Calculations on Ni3Pb4 (C2/m) with r²SCAN yield a mean distance from the Pb site to its first shell of neighbours of 2.786 Å. With PET-OMat-S (machine-learned potential), we obtain for Co3PtNi4 (Cm) a volume of 11.5 Å³ per atom.